First-principles data

Within HSE06, CH_S substitutional complex in monolayer 1T-SnS₂ without substrate (remark: a lower bound, as the guest's own compounds aren't counted; not checked against measurements) is found to have a neutral formation energy, Sn-rich, with C from graphite and H from H₂ gas of 2.88 eV and a neutral formation energy, S-rich, with C from graphite and H from H₂ gas of 3.56 eV. gaseous MoBr(CO)2⁺ (triplet, cation of: bromodicarbonylmolybdenum) was studied in B2GP-PLYP-D3(BJ)//ωB97X-D3(BJ) (remark: the singlet is spin-contaminated, so the true gap is probably about twice this; a ground state's spin is unsure), where its singlet–triplet splitting ΔE_ST (singlet minus triplet, no ZPE) equals 0.25 eV. the formation of Al(CH₃CH(CH₂)CH₃)3F* and TiF₃* from Al(CH₃CH(CH₂)CH₃)3* and TiF₄* on the Al termination of Al₃Ti(110) was studied in harmonic transition-state theory on optB88-vdW//rev-vdW-DF2 (remark: the same calculation in rev-vdW-DF2 missed its lab check on barriers; the saddle is only one stage's, and another may be higher; DFT didn't follow the whole path), where its log10 of the forward rate constant in s⁻¹ at 200 °C, per site at unit coverages equals 0.6, its log10 of the forward rate constant in s⁻¹ at 300 °C, per site at unit coverages equals 2.8, its log10 of the forward rate constant in s⁻¹ at 400 °C, per site at unit coverages equals 4.4 and its log₁₀(k_−1/s⁻¹), reverse step, per site with θ = 1 for each reacting adsorbate, T = 300 °C equals 3.4. Within transition-state theory on r²SCAN+rVV10, the reaction Ru(tmm)(CO)3 → Ru(tmm)(CO)2* + CO* (Ru(tmm)(CO)3 = tricarbonyl(trimethylenemethane)ruthenium) at a full inhibitor layer of pyridine (bound by pyridine → C5H4N* + ½ H2; 4.6 per nm²) on bare Mo(110) slab (1.54 nm² cell, gas at 10 Pa) (remark: not checked against measurements; from a constrained structure, not a true saddle; with estimated vibrations) is found to have a log10 of the attempt frequency for reaction from the adsorbed state in s⁻¹ at 250 °C of 10.8 and a log k (base 10, k in s⁻¹) for the surface reaction from the adsorbed state at 250 °C of -17.7.